When the reaction CH3I* → CH3* + I* on Ru/Si-terminated CsCl-type RuSi(110) is calculated with rev-vdW-DF2, the d(C–I) at the transition state for the bond being cleaved is 2.73 Å, the magnitude of the imaginary frequency at the transition state in the rigid-slab approximation is 399 1/cm, the q_Bader(ads) at the TS is -0.12 e and the ZPE correction to Ea,fwd is -0.07 eV.